First-principles data

compound; symmetry; functional; result
C11H15N5O2; P-1; r2SCAN+rVV10; "closest H–N contact distance 1.02 Å; closest H–O contact distance 1.04 Å; closest C–H contact distance 1.08 Å; closest C–O contact distance 1.23 Å; closest C–N contact distance 1.32 Å"
BaSbI; Cmcm; r2SCAN+rVV10; "shortest Sb–Sb distance 3.17 Å; closest Ba–I contact distance 3.49 Å"
CaLa5Ga3; P63/mcm; r²SCAN; "closest La–Ga contact distance 3.09 Å; shortest Ca–Ca distance 3.48 Å; shortest La–La distance 3.48 Å"
C10H14CuN4O12; P-1; r2SCAN+rVV10; closest Cu–N contact distance 1.93 Å
Y3IrB7; Cmcm; r²SCAN; "shortest B–B distance 1.76 Å; closest Ir–B contact distance 2.32 Å; closest Y–B contact distance 2.63 Å"
CsLiCl2; P4/nmm; r2SCAN+rVV10; "closest Li–Cl contact distance 2.33 Å; closest Cs–Cl contact distance 3.44 Å"
NH4SCN; P21/c; r2SCAN+rVV10; "closest H–N contact distance 1.03 Å; closest C–N contact distance 1.18 Å; closest C–S contact distance 1.63 Å"
NaLiCuH3; P21/m; r²SCAN; "closest Cu–H contact distance 1.59 Å; closest Li–H contact distance 1.90 Å; closest Na–H contact distance 2.26 Å"